Simulation summary

formula	symmetry	case	functional	remark	result
ZrCuSn	P63mc	(11-20) face, 8.8 Å thick layer	DFT-r2SCAN	-	density of states within about 0.2 eV of the Fermi level 0.632 states/eV per atom
NaLiCaBr4	Cm	-	PET-OMat-S (machine-learned potential)	-	formation energy -1.87 eV per atom
Fe3PtPdNi3	P4mm	Cu_Pd defect, 1-in-4 replacement	PET-OMat-S (machine-learned potential)	-	substitution energy 0.32 eV
Sn3GeSi2	I-4m2	-	SOGGA	-	volume 27.1 Å³ per atom
Sn3Te4	R-3m	As_Sn defect (site 2 of 2), 1-in-12 replacement	DFT-r2SCAN	doubtful: it includes the strain energy of another functional's geometry	substitution energy 0.72 eV
Hf5AlPb2	-	(101)-cut slab, around 7 angstroms thick, outermost lead swapped out for germanium	DFT-r2SCAN	-	density of states within about 0.2 eV of the Fermi level 0.856 states/eV per atom
PdCuBr6	C2/m	sheet, 1 layer	rVV10	-	net magnetic moment 0.12 μB per atom
ScPd14Ag	P4/mmm	neutral Sc-on-Pd antisite (site 3 of 5), 32-atom cell	BEEF-vdW	-	density of states within about 0.4 eV of the Fermi level 1.035 states/eV per atom
AlB2-type NbB2	P6/mmm	Pd substituting for Nb, 1 in 8	PET-MAD-S 1.6 (machine-learned potential)	-	substitution energy 2.83 eV
GaAlS2Se	Cm	neutral v_Al defect, periodic cell with 30 atoms	DFT-r2SCAN	-	mean outward shift of the defect site's first shell of neighbours -0.252 Å; largest shift of a host atom 1.164 Å
Nb4Al2CN	P-3m1	-	DFT-r2SCAN	-	lattice constant a 3.044 Å; lattice constant c 14.19 Å
orthorhombic-I hafnium oxide	Pbca	(010) face, 15.0 Å thick layer	DFT-HSE06	-	surface energy 1.94 J/m²
K2PbZrSe4	P2/m	neutral K_Zr defect, periodic cell with 32 atoms	DFT-PBEsol	-	calculated widest gap near the Fermi level 1.073 eV; calculated gap between filled and empty levels 0.000 eV
Sr3GeN3	R-3	P substituting for Ge, 1 in 6	r2SCAN+D3(BJ)	-	substitution energy -1.74 eV
LaPTe	Pnma	(010) face, 4.0 Å thick layer	DFT-PBEsol	-	ionization potential 5.07 eV
Cu2InSeS2	Cc	(010) face, 11.6 Å thick layer	DFT-r2SCAN	-	surface energy 0.57 J/m²
TlZnCl3	C2/m	-	DFT-HSE06	-	volume 30.3 Å³ per atom
TaNb3C4	Pm-3m	neutral v_C defect (next to 4 Nb and 2 Ta), periodic cell with 32 atoms	DFT-r2SCAN	-	mean outward shift of the defect site's first shell of neighbours 0.100 Å; largest shift of a host atom 0.112 Å
TiNb10	C2/m	-	DFT-PBEsol	-	density of states within about 0.4 eV of the Fermi level 1.442 states/eV per atom
V5Tl	Cmmm	-	optB88-vdW	-	density of states within about 0.4 eV of the Fermi level 0.950 states/eV per atom
Mg4Sn3	Immm	(110) surface, 7.9 Å film	DFT-PBEsol	doubtful	density of states within about 0.2 eV of the Fermi level 0.537 states/eV per atom
Au6In	P4/mmm	Pb substituting for In, 1 in 4	DFT-PBEsol	-	substitution energy 0.94 eV
IrPtGe4	-	(110)-cut slab, around 8 angstroms thick, outermost iridium swapped out for cobalt	DFT-PBEsol	-	mean distance to the nearest neighbour 2.434 Å; height between the outermost atoms 6.317 Å; distance from a replaced site to the nearest atom of the rest of the film 2.328 Å
arsenic triselenide (As2Se3)	-	S_Se defect (3-fold site) in a sheet, 1-in-27 replacement	DFT-r2SCAN	-	electron affinity 4.57 eV